Calculated properties

| Crystal | Case | Theory | Remark | Result |
|---|---|---|---|---|
| the gas-phase reaction In(NMe2)3 + H2O → In(NMe2)2(OH) + HNMe2 | - | PBE0-D3(BJ) | not checked against measurements; the saddle lies below the separated products; the reactants first form a complex; the barrier from the reactants' complex may be much higher | apparent enthalpy barrier of the single step at 298 K, relative to infinitely separated reactants -49.7 kJ mol⁻¹; Eyring activation entropy of one step at 298 K and 1 bar, with separated reactants as reference -157 J/(mol K) |
| gas-phase reaction InMe3 + H2S → InMe2(SH) + CH4 | - | ωB97M-V//PBE0-D3(BJ) | not checked against measurements; the barrier from the reactants' complex may be much higher | apparent enthalpy barrier of the single step at 298 K, relative to infinitely separated reactants 42.9 kJ mol⁻¹; Gibbs free energy of activation at 298 K and 1 bar (one step, relative to separated reactants) 87 kJ mol⁻¹; Gibbs free energy of activation at 500 K and 1 bar (one step, relative to separated reactants) 117 kJ mol⁻¹; Gibbs free energy of activation at 700 K and 1 bar (one step, relative to separated reactants) 147 kJ mol⁻¹ |
| the gas-phase ligand exchange TaF5 + SiH2Cl2 → TaClF4 + SiH2ClF | - | r²SCAN-D4//ωB97X-D3(BJ) | not checked against measurements | H(TS) − H(separated reactants) at 298 K on the singlet (S = 0) surface 31.4 kJ mol⁻¹ |
| the gas-phase insertion MoH2Cp2 + SiH2 → MoH(SiH3)Cp2 | - | PW6B95-D3(BJ)//ωB97X-D3(BJ) | the same calculation in ωB97M-V missed its lab check on activation energies | H(TS) − H(separated reactants) at 298 K on the singlet (S = 0) surface -93.6 kJ mol⁻¹ |
| gas-phase reaction GeCp2 + H2O → GeCp(OH) + CpH | - | r²SCAN-D4//PBE0-D3(BJ) | not checked against measurements; the barrier from the reactants' complex may be much higher | apparent enthalpy barrier of the single step at 298 K, relative to infinitely separated reactants 28.0 kJ mol⁻¹ |
| gas-phase reaction Si(NEtMe)4 → Si(NHMe)(NEtMe)3 + C2H4 | - | ωB97M-V//PBE0-D3(BJ) | not checked against measurements | Δ‡H at 298 K (one step) 284.8 kJ mol⁻¹; Δ‡G (one step, 298 K, 1 bar) 287 kJ mol⁻¹; Δ‡G (one step, 500 K, 1 bar) 288 kJ mol⁻¹; Δ‡G (one step, 700 K, 1 bar) 290 kJ mol⁻¹ |
| gas-phase reaction HfI4 + C6H5OH → Hf(OC6H5)I3 + HI | second reactant: a molecular model of a phenolic hydroxyl; surface modeled: an oxidised carbon mask, or a resist | PW6B95-D3(BJ)//ωB97X-D3(BJ) | not checked against measurements | H(TS) − H(separated reactants) at 298 K on the singlet (S = 0) surface 13.9 kJ mol⁻¹ |
| the gas-phase protolysis Rh(CH2CHCH2)(CO)2 + CH3OH → Rh(CH3O)(CO)2 + CH3CHCH2 | - | ωB97M-V//ωB97X-D3(BJ) | this method missed its lab check on activation energies; the saddle lies below the separated products | H(TS) − H(separated reactants) at 298 K on the singlet (S = 0) surface 61.3 kJ mol⁻¹ |
| gas-phase reaction Al(N(CH3)2)2(iPr-amd) → Al(CH3CH(CH3)NC(CH2)NCH(CH3)CH3)(N(CH3)2) + HN(CH3)2 | iPr-amd: N,N'-diisopropylacetamidinate | rev-vdW-DF2//PBE0-D3(BJ) | the same calculation in ωB97M-V missed its lab check on main-group barriers; the saddle lies below the separated products | one-step enthalpy of activation, 298 K 150.3 kJ mol⁻¹ |
| gas-phase reaction TaCl4(NHMe) → TaHCl4 + HN=CH2 | - | CCSD(T)//PBE0-D3(BJ) | not checked against measurements; the saddle lies below the separated products | Δ‡H at 298 K (one step) 183.8 kJ mol⁻¹ |
| gas-phase reaction Sn(NMe2)4 → SnH(NMe2)3 + MeN=CH2 | - | CCSD(T)//PBE0-D3(BJ) | not checked against measurements | Δ‡H at 298 K (one step) 231.7 kJ mol⁻¹ |
| gas-phase reaction Ta(N(CH3)2)5 → Ta(CH3NCH2)(N(CH3)2)3 + HN(CH3)2 | - | PBE0-D3(BJ) | the same calculation in ωB97M-V missed its lab check on main-group barriers | one-step enthalpy of activation, 298 K 127.2 kJ mol⁻¹; activation entropy at 298 K and 1 bar (one step) 16 J/(mol K) |
| the gas-phase silylation TaBr5 + SiH2Cl2 → Ta(SiHCl2)Br4 + HBr | - | r²SCAN-D4//ωB97X-D3(BJ) | not checked against measurements | H(TS) − H(separated reactants) at 298 K on the singlet (S = 0) surface 133.9 kJ mol⁻¹ |
| protolytic elimination of HF from SiF₄ + CH₃OH to form SiF₃OCH₃ in the gas phase | - | ωB97M-V//ωB97X-D3(BJ) | this method missed its lab check on activation energies | H(TS) − H(separated reactants) at 298 K on the singlet (S = 0) surface 73.2 kJ mol⁻¹ |
| silyl-transfer reaction MoOCl₄ + SiH₂Cl₂ → MoO(SiHCl₂)Cl₃ + HCl in the gas phase | - | PW6B95-D3(BJ)//ωB97X-D3(BJ) (ωB97X-V for some structures) | not checked against measurements | H(TS) − H(separated reactants) at 298 K on the singlet (S = 0) surface 121.8 kJ mol⁻¹ |
| metathesis reaction InCl₃ + Si₂H₆ → InHCl₂ + SiH₃SiH₂Cl in the gas phase | - | PW6B95-D3(BJ)//ωB97X-D3(BJ) | not checked against measurements | H(TS) − H(separated reactants) at 298 K on the singlet (S = 0) surface 61.3 kJ mol⁻¹ |